Simulation summary

HSE06, with the vacuum from r2SCAN+rVV10 predicts that SiNI(010) in Pca2$_{1}$, orthorhombic has an E$_{vac}$ − E$_{VBM}$ (HSE06) of 5.65 eV and an electron affinity χ calculated with HSE06 of 2.10 eV.

r2SCAN gives LaNi$_{4}$Al in Cmmm, orthorhombic a volume of 14.6 Å^3/atom.

PBE predicts that the (0001) surface of CeZrRe3Ru in P-3m1 (another cut) has a specific surface energy of 1.82 J/m^2.

r2SCAN gives MgCu in Pm$\bar{3}$m, cubic a crystallographic density D$_{x}$ of 4.81 g/cm3, a formation energy with respect to competing phases of 50 meV/atom, a cohesive energy E$_{c}$ of 2.86 eV atom⁻¹ and a D(E$_{F}$) of 0.28 per eV per atom.